Calculated properties

[LDA] InTe, free-standing 2D crystal, 180°-twisted bilayer, Te-on-Te stacking: binding energy per unit area between the two layers = 0.068 J/m²
[r²SCAN+D3(BJ)-ATM] ordered In₀.₅Ga₀.₅S₀.₅Te₀.₅, free-standing 2D crystal, two monolayers in the same orientation, sulfur above gallium: binding energy per unit area between the two layers = 0.208 J/m²
[CHGNet 0.3.0+D3(BJ) (machine-learned potential)] MoSTe, sheet, two layers, turned 180°, Te over S: binding energy per unit area between the two layers = 0.523 J/m²
[PET-OMat-S+D3(BJ) (machine-learned potential)] InSbSe2Te, sheet, two layers, parallel, Te over a deeper Se: binding energy per unit area between the two layers = 0.395 J/m²
[PET-OMAD-S+D3(BJ) (machine-learned potential)] WSTe, free-standing 2D crystal, 2L, θ = 180°, S atop W: binding energy per unit area between the two layers = 1.064 J/m²
[revPBE+D3(BJ)-ATM] Y₂Te₂Se, free-standing 2D crystal, bilayer, parallel stacking, Te over Te: binding energy per unit area between the two layers = 0.352 J/m²
[PET-MAD-S 1.6+D3(BJ) (machine-learned potential)] InGaSe2, sheet, two layers, turned 180°, Se over a hollow: binding energy per unit area between the two layers = 0.281 J/m²
[CHGNet 0.3.0+D3(BJ) (machine-learned potential)] WSeTe, sheet, two layers, parallel, Te over a hollow: binding energy per unit area between the two layers = 0.574 J/m²
[PBE+D3(BJ)] In2SeS, sheet, two layers, parallel, Se over a hollow: binding energy per unit area between the two layers = 0.292 J/m²
[LDA] ZrAsBr, free-standing 2D crystal, bilayer, parallel stacking, As over As: binding energy per unit area between the two layers = 0.213 J/m²
[PET-OMat-S+D3(BJ) (machine-learned potential)] ordered In₀.₅Ga₀.₅S, free-standing 2D crystal, two monolayers in the same orientation, sulfur above indium: binding energy per unit area between the two layers = 0.287 J/m²
[PBE+D3(BJ)] SnTe2, sheet, two layers, parallel, Te over Te: binding energy per unit area between the two layers = 0.240 J/m²